Simulation summary

With r2SCAN, we obtain for Te_i (q = 0) in tetragonal AgAlSiTe4 (#82) (35-atom cell, from the pure elements) a defect formation energy of 2.2 eV.
Calculations on Hg_Se (q = 0) (site 2 of 2) in trigonal Hg3SeTe2 (#156) (36-atom cell, from the pure elements) with r2SCAN yield a defect formation energy of 1.6 eV.
Calculations on a neutral Pt vacancy in Y2PtSi (Amm2) (24-atom cell, from the pure elements) with vdW-DF-cx (remark: doubtful: it includes the strain energy of another functional's geometry) yield a defect formation energy of 2.8 eV.
Calculations on Y_Ga (q = 0) in trigonal Y3NiGa3Sn2 (#157) (27-atom cell, from the pure elements) with PET-OMAD-S (machine-learned potential) yield a defect formation energy of 0.6 eV.
Calculations on V_Sr (q = 0) (next to 2 S and 4 Se) in monoclinic ordered SrS0.25Se0.75 (#13) (32-atom cell, from the pure elements) with PBEsol (remark: doubtful) yield a defect formation energy of 7.0 eV.
Calculations on v_V (q = 0) in orthorhombic VRuCoNi (#47) (32-atom cell, from the pure elements) with r2SCAN (remark: doubtful) yield a defect formation energy of 3.2 eV.
Calculations on a neutral V vacancy (site 4 of 4) in MoV4SSe9 (R3m) (45-atom cell, from the pure elements) with rVV10 yield a defect formation energy of 3.8 eV.
With LDA, we obtain for a neutral O interstitial in SrScPt2Zn (I-4m2) (25-atom cell, from the pure elements) (remark: doubtful: it includes the strain energy of another functional's geometry) a defect formation energy of -3.6 eV.
With HSE06, we obtain for Zn_Ga (q = 0) in tetragonal IrZnGa4 (#140) (24-atom cell, from the pure elements) (remark: doubtful: it includes the strain energy of another functional's geometry) a defect formation energy of 0.3 eV.
Calculations on Ba_i (q = 0) in rhombohedral Ba2Pt6GaAs (#166) (30-atom cell, from the pure elements) with PET-MAD-S 1.6 (machine-learned potential) yield a defect formation energy of 1.3 eV.
Calculations on Si_Sc (q = 0) in tetragonal ScMnRuSi2 (#119) (25-atom cell, from the pure elements) with MACE-MPA-0 (machine-learned potential) yield a defect formation energy of 3.3 eV.
With MACE-MPA-0 (machine-learned potential), we obtain for Zr_Ru (q = 0) (site 1 of 3) in tetragonal Zr4Ru5Ga (#123) (40-atom cell, from the pure elements) a defect formation energy of 2.5 eV.
Calculations on a neutral Ta-on-Sn antisite (site 2 of 2) in Ta2Sn2S7Se (P3m1) (48-atom cell, from the pure elements) with HSE06+D3(BJ) (remark: doubtful: it includes the strain energy of another functional's geometry) yield a defect formation energy of -1.0 eV.
With PET-OMat-S (machine-learned potential), we obtain for N_i (q = 0) in hexagonal ordered Sc2In0.5Ga0.5N (#187) (32-atom cell, from the pure elements) a defect formation energy of -0.7 eV.
With r2SCAN+D4, we obtain for As_i (q = 0) in trigonal ordered Sr0.5Ca0.5AgAs (#164) (24-atom cell, from the pure elements) a defect formation energy of 1.8 eV.
Calculations on V_Al (q = 0) (site 4 of 5) in rhombohedral InGaAl5P7 (#160) (42-atom cell, from the pure elements) with SevenNet-0 (machine-learned potential) yield a defect formation energy of 3.7 eV.
With r2SCAN+D3(BJ)-ATM, we obtain for a neutral Sn vacancy (8-fold site) in In5Ga2Sn4 (C2/m) (33-atom cell, from the pure elements) a defect formation energy of 0.2 eV.
With r2SCAN, we obtain for V_Zr (q = 0) (site 2 of 3) in tetragonal Zr5Ru (#123) (24-atom cell, Zr-rich) a defect formation energy of 3.2 eV.
With OFR2, we obtain for V_Ge (q = 0) (site 3 of 3) in tetragonal Y2Pt3PdGe4 (#115) (30-atom cell, from the pure elements) (remark: doubtful: it includes the strain energy of another functional's geometry) a defect formation energy of 2.3 eV.
With optB88-vdW, we obtain for Ti_Al (q = 0) (site 1 of 7) in tetragonal Ti5Al11 (#99) (32-atom cell, Ti-rich) (remark: doubtful: it includes the strain energy of another functional's geometry) a defect formation energy of -0.2 eV.
With r2SCAN+SOC, we obtain for V_Rh (q = 0) in triclinic Rh2Ga5 (#2) (28-atom cell, Ga-rich) (remark: doubtful: it includes the strain energy of another functional's geometry) a defect formation energy of 0.6 eV.
Calculations on a neutral Ca vacancy (site 2 of 4) in Ca6RhPt (Amm2) (24-atom cell, from the pure elements) with r2SCAN yield a defect formation energy of 1.8 eV.
Calculations on Te_Sn (q = 0) (site 2 of 2) in orthorhombic PbSn3Te4 (#65) (32-atom cell, from the pure elements) with HSE06 (remark: doubtful: it includes the strain energy of another functional's geometry) yield a defect formation energy of 1.8 eV.
Calculations on a neutral K vacancy in KTlCl2 (R-3m) (28-atom cell, from the pure elements) with r2SCAN yield a defect formation energy of 4.9 eV.
Calculations on V_N (q = 0) (site 7 of 8) in triclinic HfTa2Nb5N8 (#1) (32-atom cell, from the pure elements) with HSE06 (remark: doubtful: it includes the strain energy of another functional's geometry) yield a defect formation energy of 3.2 eV.
Calculations on V_Pb (q = 0) in monoclinic PbCd3S4 (#6) (32-atom cell, from the pure elements) with PBEsol yield a defect formation energy of 1.8 eV.
With PBEsol, we obtain for a neutral P vacancy (site 2 of 2) in In2Ga2P3As (Amm2) (32-atom cell, from the pure elements) a defect formation energy of 2.4 eV.
With PBEsol, we obtain for V_Rh (q = 0) in hexagonal TaIrRh (#194) (36-atom cell, from the pure elements) a defect formation energy of 0.9 eV.
Calculations on V_Ga (q = 0) (site 5 of 7) in triclinic ordered In0.125Ga0.875P0.25As0.75 (#1) (32-atom cell, from the pure elements) with PBEsol (remark: doubtful) yield a defect formation energy of 3.5 eV.
With r2SCAN+D3(BJ)-ATM, we obtain for v_V (q = 0) (next to 7 V and 1 Zn) in rhombohedral V7Zn (#166) (32-atom cell, Zn-rich) a defect formation energy of 2.5 eV.
With MACE-MPA-0 (machine-learned potential), we obtain for a neutral Al vacancy (next to 6 Al and 8 Sc) in Sc4IrAl3 (Pmmm) (32-atom cell, from the pure elements) a defect formation energy of 1.6 eV.
Calculations on V_S (q = 0) (next to 5 Ca and 1 Sr) in monoclinic ordered Sr0.2Ca0.8S (#12) (30-atom cell, from the pure elements) with r2SCAN yield a defect formation energy of 5.4 eV.